Simulation summary

Q: What does ωB97M-V//ωB97X-D3(BJ) give for the gas-phase reaction Mo(cyclo[CH2CHCHCHCHCHCH])(CO)2 + Si(OH)(NH2)3 → MoH(cyclo[CH2CHCHCHCHCHCH])(OSi(NH2)3)(CO)2 (second reactant: a molecular model of a silanol on nitride; surface modeled: silicon nitride)?
A: The Eckart-barrier tunneling enhancement factor at the highest saddle point at 100 °C is 1.6, the Eckart-barrier tunneling enhancement factor at the highest saddle point at 200 °C is 1.4, the Eckart-barrier tunneling enhancement factor at the highest saddle point at 300 °C is 1.2 and the Eckart-barrier tunneling enhancement factor at the highest saddle point at 400 °C is 1.2.

Q: What does ωB97M-V//ωB97X-D3(BJ) give for the gas-phase reaction MoO2Cl2 + C6H5OH → MoO2(OC6H5)Cl + HCl (second reactant: a molecular model of a phenolic hydroxyl; surface modeled: an oxidised carbon mask, or a resist)?
A: The Eckart-barrier tunneling enhancement factor at the highest saddle point at 100 °C is 1.4, the Eckart-barrier tunneling enhancement factor at the highest saddle point at 200 °C is 1.3, the Eckart-barrier tunneling enhancement factor at the highest saddle point at 300 °C is 1.2 and the Eckart-barrier tunneling enhancement factor at the highest saddle point at 400 °C is 1.1.

Task: estimate the ωB97M-V//ωB97X-D3(BJ) result for the abstraction reaction TaF5 + SiH3 → TaF4 + SiH3F in the gas phase.
Answer: Eckart-barrier tunneling enhancement factor at the highest saddle point at 100 °C 1, Eckart-barrier tunneling enhancement factor at the highest saddle point at 200 °C 1, Eckart-barrier tunneling enhancement factor at the highest saddle point at 300 °C 1 and Eckart-barrier tunneling enhancement factor at the highest saddle point at 400 °C 1

Task: estimate the ωB97M-V//ωB97X-D3(BJ) (ωB97X-V for some structures) result for the gas-phase oxidative addition W(CO)5 + SiH2Cl2 → W(SiH2Cl)Cl(CO)5.
Answer: Eckart-barrier tunneling enhancement factor at the highest saddle point at 100 °C 1, Eckart-barrier tunneling enhancement factor at the highest saddle point at 200 °C 1, Eckart-barrier tunneling enhancement factor at the highest saddle point at 300 °C 1 and Eckart-barrier tunneling enhancement factor at the highest saddle point at 400 °C 1

Q: What does ωB97M-V//ωB97X-D3(BJ) give for the metathesis reaction TiBr4 + Zn(C2H5)2 → Ti(C2H5)Br3 + Zn(C2H5)Br in the gas phase?
A: The Eckart-barrier tunneling enhancement factor at the highest saddle point at 100 °C is 1, the Eckart-barrier tunneling enhancement factor at the highest saddle point at 200 °C is 1, the Eckart-barrier tunneling enhancement factor at the highest saddle point at 300 °C is 1 and the Eckart-barrier tunneling enhancement factor at the highest saddle point at 400 °C is 1.

Q: What does ωB97M-V//ωB97X-D3(BJ) give for gas-phase HCl activation by RuCl2(CO)2 through oxidative addition to yield RuHCl3(CO)2?
A: The Eckart-barrier tunneling enhancement factor at the highest saddle point at 100 °C is 1.1, the Eckart-barrier tunneling enhancement factor at the highest saddle point at 200 °C is 1.1, the Eckart-barrier tunneling enhancement factor at the highest saddle point at 300 °C is 1 and the Eckart-barrier tunneling enhancement factor at the highest saddle point at 400 °C is 1.

Task: estimate the ωB97M-V//ωB97X-D3(BJ) result for the gas-phase abstraction Ir(MeCp)(chd) + OH → Ir(cyclo[C(CH2)CHCHCHCH])(chd) + H2O (chd: 1,3-cyclohexadiene).
Answer: Eckart-barrier tunneling enhancement factor at the highest saddle point at 100 °C 1.1, Eckart-barrier tunneling enhancement factor at the highest saddle point at 200 °C 1, Eckart-barrier tunneling enhancement factor at the highest saddle point at 300 °C 1 and Eckart-barrier tunneling enhancement factor at the highest saddle point at 400 °C 1

Task: estimate the ωB97M-V//ωB97X-D3(BJ) result for the gas-phase abstraction Si(CH3)3(N(CH3)2) + H → Si(CH3)3(N(CH2)(CH3)) + H2.
Answer: Eckart-barrier tunneling enhancement factor at the highest saddle point at 100 °C 2.1, Eckart-barrier tunneling enhancement factor at the highest saddle point at 200 °C 1.6, Eckart-barrier tunneling enhancement factor at the highest saddle point at 300 °C 1.4 and Eckart-barrier tunneling enhancement factor at the highest saddle point at 400 °C 1.3

Task: estimate the ωB97M-V//ωB97X-D3(BJ) result for the gas-phase reaction between WO2Cl2 and H2 yielding the addition product WH(O)(OH)Cl2.
Answer: Eckart-barrier tunneling enhancement factor at the highest saddle point at 100 °C 13, Eckart-barrier tunneling enhancement factor at the highest saddle point at 200 °C 3.8, Eckart-barrier tunneling enhancement factor at the highest saddle point at 300 °C 2.3 and Eckart-barrier tunneling enhancement factor at the highest saddle point at 400 °C 1.8

Q: What does ωB97M-V//ωB97X-D3(BJ) give for gas-phase silyl group transfer between WF6 and SiH2Cl2 producing W(SiHCl2)F5 and HF?
A: The Eckart-barrier tunneling enhancement factor at the highest saddle point at 100 °C is 2.9, the Eckart-barrier tunneling enhancement factor at the highest saddle point at 200 °C is 1.9, the Eckart-barrier tunneling enhancement factor at the highest saddle point at 300 °C is 1.5 and the Eckart-barrier tunneling enhancement factor at the highest saddle point at 400 °C is 1.3.

Task: estimate the ωB97M-V//ωB97X-D3(BJ) result for the insertion reaction RhH(CO)4 + SiH2 → Rh(SiH3)(CO)4 in the gas phase.
Answer: Eckart-barrier tunneling enhancement factor at the highest saddle point at 100 °C 1, Eckart-barrier tunneling enhancement factor at the highest saddle point at 200 °C 1, Eckart-barrier tunneling enhancement factor at the highest saddle point at 300 °C 1 and Eckart-barrier tunneling enhancement factor at the highest saddle point at 400 °C 1

Task: estimate the ωB97M-V//ωB97X-D3(BJ) result for the gas-phase reaction MoOF4 + HOSiH2OSiH2OH → MoO(OSiH2OSiH2OH)F3 + HF (path: proton relay through the neighboring OH; second reactant: a molecular model of a pair of neighbouring silanols; surface modeled: silica).
Answer: Eckart-barrier tunneling enhancement factor at the highest saddle point at 100 °C 1, Eckart-barrier tunneling enhancement factor at the highest saddle point at 200 °C 1, Eckart-barrier tunneling enhancement factor at the highest saddle point at 300 °C 1 and Eckart-barrier tunneling enhancement factor at the highest saddle point at 400 °C 1